DFT-r2SCAN run on CdPb₃Se₃Te (space group R3m) finished: calculated electronic band gap = 1.3 eV
evGW@r2SCAN run on Ga₃AlNAs₃ (space group Pmm2) finished: calculated electronic band gap = 0.9 eV
DFT-HSE06 run on MgAgInSn (space group P3m1) finished: calculated electronic band gap = 0.0 eV
HISS run on Ga₂NP (space group R3m), +3% (0001) biaxial strain finished: calculated electronic band gap = 0.2 eV